Computed values

Compound & Symmetry & Functional & Remark & Bulk modulus B [GPa] \\
\hline
CoPtPd2 & Pmm2 & r2SCAN & - & 200 \\
Ni5Co2Sn & I4/mmm & MACE-MPA-0 (machine-learned potential) & - & 183 \\
CoAuSn6 & R-3 & PBEsol & - & 70 \\
Sr2TeI2 & R-3m & HSE06+D3 & - & 13 \\
InRuNi2C & P4/mmm & PBEsol & - & 230 \\
Mn3FePd4 & P4/mmm & PET-OMat-S (machine-learned potential) & not the ground state & 119 \\
CoReAs2 & P6_3/mmc & r2SCAN & - & 190 \\
V6Zn2N & P4/mmm & SevenNet-0 (machine-learned potential) & - & 189 \\
Nb3VO8 & Pmmm & SevenNet-l3i5 (machine-learned potential) & - & 177 \\
LaCr12 & I4/mmm & PET-OMat-S (machine-learned potential) & - & 160 \\
CaAgAs & P6_3mc & SevenNet-l3i5 (machine-learned potential) & - & 54 \\
V11Cu & Immm & PBEsol & - & 193 \\
PdCu2Si & P4/mmm & PET-OMat-S (machine-learned potential) & - & 154 \\
Cd4Cu3 & I4/mmm & PBEsol & - & 94 \\
C8H14O6Se2 & P-1 & rVV10 & - & 18 \\
C4Cl4S3 & P-1 & r2SCAN+D3(BJ) & - & 11 \\